Simulation summary

## substitutional defect C_S in an unsupported 1T-PtS₂ sheet one monolayer thick
DFT-HSE06 results
remark: a hybrid suits the metal reservoir poorly; not checked against measurements
formation energy when neutral (from graphite and α-S): 3.95 eV

## isolated palladium adatom on an unsupported 2H-MoTe₂ monolayer
r2SCAN+rVV10 results
remark: not checked against measurements
neutral defect formation energy referenced to fcc Pd: 1.54 eV

## substitutional defect Cl_S in an unsupported 1T-SnS₂ sheet one monolayer thick
r2SCAN+rVV10 results
remark: depends on the cell's size; not checked against measurements
neutral formation energy with elemental references Cl₂ gas and α-sulfur: -0.31 eV

## vacancy of Se in free-standing monolayer WSe2 (2H) under 2% biaxial compression
DFT-HSE06 results
remark: not checked against measurements
ΔH_f (neutral, Δμ_Se = 0, bulk Se reference): 2.47 eV
neutral defect formation energy (W-rich): 1.52 eV
neutral defect formation energy (Se-rich): 2.47 eV

## an adatom of Y on free-standing monolayer h-BN
rev-vdW-DF2 results
remark: not checked against measurements
neutral-defect formation energy with μ_Y from hcp Y: 3.68 eV

## substitutional Cr on the W site with an adjacent H adatom in freestanding single-layer 2H-WS₂
DFT-HSE06 results
remark: a hybrid suits the metal reservoir poorly; not checked against measurements
formation energy when neutral (from bcc Cr, H2 gas and bcc W): 2.21 eV

## substitutional Ge on the Se site in freestanding InSe monolayer
DFT-HSE06 results
remark: a lower bound, as the guest's own compounds aren't counted; not checked against measurements
neutral defect formation energy (In-rich, Ge from diamond-structure Ge): 1.63 eV
neutral defect formation energy (Se-rich, Ge from diamond-structure Ge): 2.92 eV

## substitutional defect Ge_Se in an unsupported 1T-PtSe₂ sheet one monolayer thick
DFT-HSE06 results
remark: a hybrid suits the metal reservoir poorly; not checked against measurements
formation energy when neutral (from diamond-structure Ge and solid Se): 1.28 eV

## an adatom of Ge on free-standing monolayer 2H-MoS2
DFT-HSE06 results
remark: not checked against measurements
formation energy when neutral (from diamond-structure Ge): 2.79 eV

## O adatom on a freestanding 1T-phase ZrSe₂ monolayer
rev-vdW-DF2 results
remark: the same atoms are lower as another defect; a lower state was found; not checked against measurements
formation energy for charge state q = 0, with O₂ gas as the source: 0.82 eV

## O on an outer site of N in free-standing monolayer MoSi2N4
rev-vdW-DF2 results
remark: depends on the cell's size; not checked against measurements
formation energy when neutral (from O2 gas and N2 gas): 0.10 eV

## isolated tungsten adatom on an unsupported 2H-MoSe₂ monolayer
rev-vdW-DF2 results
remark: the same atoms are lower as another defect; not checked against measurements
defect formation energy in the neutral charge state, with the W chemical potential set by bcc W: 5.62 eV

## S vacancy in free-standing puckered monolayer GeS
DFT-HSE06 results
remark: not checked against measurements
E_f^0 referenced to α-sulfur: 1.98 eV
neutral defect formation energy (Ge-rich): 1.53 eV
neutral defect formation energy (S-rich): 1.98 eV

## In on Ge's site in free-standing monolayer GeSe (puckered)
rev-vdW-DF2 results
remark: a lower bound, as the guest's own compounds aren't counted; not checked against measurements
formation enthalpy of the neutral defect in the Ge-rich limit, with the In chemical potential set by solid In: 0.04 eV
formation enthalpy of the neutral defect in the Se-rich limit, with the In chemical potential set by solid In: -0.25 eV

## C on S's site in free-standing monolayer MoSSe (Janus 2H)
r2SCAN+rVV10 results
remark: not checked against measurements
formation energy when neutral (from graphite and α-S): 3.87 eV

## substitutional defect P_S in an unsupported 1T-ZrS₂ sheet one monolayer thick
rev-vdW-DF2 results
remark: a carrier spreads over the cell; a lower bound, as the guest's own compounds aren't counted; not checked against measurements
neutral-defect formation energy (zirconium-rich, P from black phosphorus): 0.49 eV
neutral-defect formation energy (sulfur-rich, P from black phosphorus): 2.84 eV

## substitutional In on the Bi site in freestanding BiOCl monolayer
rev-vdW-DF2 results
remark: not checked against measurements
ΔH_f for q = 0 with solid In and solid Bi as reservoirs: 0.17 eV

## Al on Ga's site in free-standing monolayer GaS
rev-vdW-DF2 results
remark: not checked against measurements
formation energy when neutral (from fcc Al and solid Ga): -0.64 eV

## Ru-for-Pd substitution in suspended single-layer penta-PdSe₂
r2SCAN+rVV10 results
remark: a lower bound, as the guest's own compounds aren't counted; not checked against measurements
formation energy of the neutral defect (Se-rich, Ru from hcp Ru): 1.21 eV
formation energy of the neutral defect (Pd-rich, Ru from hcp Ru): 1.72 eV

## OH on Se's site in free-standing monolayer GaSe
DFT-HSE06 results
remark: a lower bound, as the guest's own compounds aren't counted; not checked against measurements
E_form (neutral), Ga-rich, O from O₂(g) and H from H₂(g): -1.60 eV
E_form (neutral), Se-rich, O from O₂(g) and H from H₂(g): -0.18 eV

## Au_ad on the Se-terminated surface of free-standing monolayer WSSe (Janus 2H)
DFT-HSE06 results
remark: not checked against measurements
neutral defect formation energy referenced to fcc Au: 2.53 eV

## substitutional defect O_S in an unsupported 1T-HfS₂ sheet one monolayer thick
DFT-HSE06 results
remark: not checked against measurements
neutral formation energy with elemental references O₂ gas and α-sulfur: -2.32 eV